Computed values

Formula & Case & Method & Remark & Result \\
\hline
clean MgO(100) surface & etch step CHF3(g) → CHF2 (on 1 Mg and 1 O) + F (on 1 Mg) (CHF3 breaking its C-F bond), in-plane cell area of 1.41 nm² & transition-state theory on RPBE//r2SCAN+rVV10 & not checked against measurements & log10 of the rate of crossing the barrier in s⁻¹ (from the gas at 1 Torr, per free site, 25 °C) -44.2; log10 of the rate of crossing the barrier in s⁻¹ (from the gas at 1 Torr, per free site, 250 °C) -24.4; log10 of the rate of crossing the barrier in s⁻¹ (from the gas at 1 Torr, per free site, 600 °C) -13.6 \\
H-covered 4H-SiC(000-1) & reaction CH3(g) + H* → CH4(g) (abstraction by a radical) at a surface C atom, surface supercell of 0.98 nm² & transition-state theory on HSE06-D3(BJ)//r2SCAN+rVV10 & r2SCAN+rVV10 missed its lab check on barriers & log10 of the rate of crossing the barrier in s⁻¹ (from the gas at 1 Torr, per free site, 1100 °C) 3.6; log10 of the rate of crossing the barrier in s⁻¹ (from the gas at 1 Torr, per free site, 1350 °C) 3.8; log10 of the rate of crossing the barrier in s⁻¹ (from the gas at 1 Torr, per free site, 1600 °C) 4.0 \\
amorphous SiO2 with 4.1 OH per nm² & etch step (*O)3Si(OH) + H2O(g) → (*O)2Si(OH)2 + *OH (H2O breaking the Si-O back bond), at a site where one Si atom starts bonded to O at 1.60, O at 1.63, O at 1.64, O at 1.64 Å, 1.45 nm² cell & transition-state theory on HSE06-D3(BJ)//r2SCAN+rVV10 & r2SCAN+rVV10 missed its lab check on barriers; a higher saddle may lie on the way; one patch of a glass that a learned potential made; one site of one small amorphous model; the surface is metastable, as it has a lower form & log10 of the rate of crossing the barrier in s⁻¹ (from the gas at 1 Torr, per free site, 25 °C) -16.3; log10 of the rate of crossing the barrier in s⁻¹ (from the gas at 1 Torr, per free site, 250 °C) -8.6; log10 of the rate of crossing the barrier in s⁻¹ (from the gas at 1 Torr, per free site, 600 °C) -4.4; log10 of the rate constant of crossing the barrier in s⁻¹ (from the adsorbed state, 25 °C) -14.3; log10 of the rate constant of crossing the barrier in s⁻¹ (from the adsorbed state, 250 °C) -2.8; log10 of the rate constant of crossing the barrier in s⁻¹ (from the adsorbed state, 600 °C) 3.2 \\
AlN (000-1) face covered with adsorbed hydrogen & reaction Al(CH3)3(g) + H* → Al(CH3)2* + CH4(g) (exchange with a surface group; the molecule's C atom bonds to the surface group's H atom, and the rest of the molecule stays on the surface) at a surface N atom, H adatoms at 0.75 per surface atom, 1.00 nm² cell & transition-state theory on r2SCAN+rVV10 & not checked against measurements & log10 of the rate of crossing the barrier in s⁻¹ (from the gas at 1 Torr, per free site, 1100 °C) 2.6; log10 of the rate of crossing the barrier in s⁻¹ (from the gas at 1 Torr, per free site, 1350 °C) 2.2; log10 of the rate of crossing the barrier in s⁻¹ (from the gas at 1 Torr, per free site, 1600 °C) 1.9; log10 of the rate constant of crossing the barrier in s⁻¹ (from the adsorbed state, 1100 °C) 8.8; log10 of the rate constant of crossing the barrier in s⁻¹ (from the adsorbed state, 1350 °C) 9.6; log10 of the rate constant of crossing the barrier in s⁻¹ (from the adsorbed state, 1600 °C) 10.1 \\
bare Si(001)-(2×1) surface, biaxial strain +1.5% & reaction SiH2Cl2(g) → SiH2Cl* + Cl* (dissociative adsorption; the two halves go to the two atoms of one dimer) at whichever two nearby dimer atoms give the lowest path (bare Si and bare Si), surface supercell of 2.44 nm² & transition-state theory on rev-vdW-DF2//r2SCAN+rVV10 & r2SCAN+rVV10 missed its lab check on barriers; a barrierless path may exist & log10 of the rate of crossing the barrier in s⁻¹ (from the gas at 1 Torr, per free site, 400 °C) 2.6; log10 of the rate of crossing the barrier in s⁻¹ (from the gas at 1 Torr, per free site, 600 °C) 2.3; log10 of the rate of crossing the barrier in s⁻¹ (from the gas at 1 Torr, per free site, 800 °C) 2.2; log10 of the rate of crossing the barrier in s⁻¹ (from the gas at 1 Torr, per free site, 1000 °C) 2.2; log10 of the rate constant of crossing the barrier in s⁻¹ (from the adsorbed state, 400 °C) 10.8; log10 of the rate constant of crossing the barrier in s⁻¹ (from the adsorbed state, 600 °C) 11.1 \\
(0001) surface of β-Si3N4 covered by 6.0 NH2 and 6.0 NH per nm² & reaction N-Hf(NH2)(NMe2)2* + NH3 → N-Hf(NH2)2(NMe2)* + HNMe2 (co-reactant's ligand exchange; following N-H* + Hf(NMe2)4 → N-Hf(NMe2)3* + HNMe2 and then N-Hf(NMe2)3* + NH3 → N-Hf(NH2)(NMe2)2* + HNMe2; the grafted Hf is bonded to one NH and one NH2 of the surface), surface supercell of 1.50 nm² & transition-state theory on r2SCAN+rVV10 & this method missed its lab check on barriers; the products lie above the transition state & log10 of the rate of crossing the barrier in s⁻¹ (from the gas at 1 Torr, per free site, 100 °C) 0.0; log10 of the rate of crossing the barrier in s⁻¹ (from the gas at 1 Torr, per free site, 200 °C) 0.5; log10 of the rate of crossing the barrier in s⁻¹ (from the gas at 1 Torr, per free site, 300 °C) 0.8; log10 of the rate of crossing the barrier in s⁻¹ (from the gas at 1 Torr, per free site, 400 °C) 1.0; log10 of the rate constant of crossing the barrier in s⁻¹ (from the adsorbed state, 100 °C) 4.1; log10 of the rate constant of crossing the barrier in s⁻¹ (from the adsorbed state, 200 °C) 6.0 \\
Si(001)-(2×1) with all other surface sites capped by H & reaction SiH2Cl2(g) → SiH2Cl* + Cl* (dissociative adsorption; SiH2Cl goes to the Ge atom and Cl to the Si atom) at the two atoms of one dimer (bare Si and bare Ge), surface supercell of 2.36 nm² & transition-state theory on RPBE//r2SCAN+rVV10 & r2SCAN+rVV10 missed its lab check on barriers & log10 of the rate of crossing the barrier in s⁻¹ (from the gas at 1 Torr, per free site, 400 °C) -1.8; log10 of the rate of crossing the barrier in s⁻¹ (from the gas at 1 Torr, per free site, 600 °C) -1.1; log10 of the rate of crossing the barrier in s⁻¹ (from the gas at 1 Torr, per free site, 800 °C) -0.6; log10 of the rate of crossing the barrier in s⁻¹ (from the gas at 1 Torr, per free site, 1000 °C) -0.2 \\
bare GaAs(110) & etch step HF(g) → F (on 1 Ga) + H (on 1 As) (HF splitting its H-F bond, starting over Ga and As), 1.35 nm² cell & transition-state theory on rev-vdW-DF2//r2SCAN+rVV10 & not checked against measurements & log10 of the rate of crossing the barrier in s⁻¹ (from the gas at 1 Torr, per free site, 600 °C) 4.5; log10 of the rate constant of crossing the barrier in s⁻¹ (from the adsorbed state, 25 °C) 9.7; log10 of the rate constant of crossing the barrier in s⁻¹ (from the adsorbed state, 250 °C) 10.8; log10 of the rate constant of crossing the barrier in s⁻¹ (from the adsorbed state, 600 °C) 11.4 \\